First-principles data

r²SCAN+rVV10 gives NaAlS2 (sodium aluminum sulfide) [I-42d] an E_f of -1.41 eV atom⁻¹.